When CaLaAlGaSi2 [C2/m] is calculated with PET-OMAD-S (machine-learned potential), the polycrystalline shear modulus in the Voigt-Reuss-Hill approximation is 38.71 GPa, the VRH Young's modulus is 96.78 GPa, the maximum zone-centre vibrational frequency of the computational cell is 430.4 cm⁻¹, the excess enthalpy over a mechanical mixture of P$\bar{3}$m1 CaLaAl$_{2}$Si$_{2}$ and P$\bar{3}$m1 CaLaGa$_{2}$Si$_{2}$ is -8.342 meV per atom, the Poisson's ratio (Hill) is 0.250 and the speed of sound (longitudinal, polycrystalline) is 5.248 km/s.
We ran TASK on cubic CaSrGe [F$\bar{4}$3m, No. 216] (remark: doubtful) and found that its reciprocal of the direction-averaged inverse hole effective mass is 0.807 m0.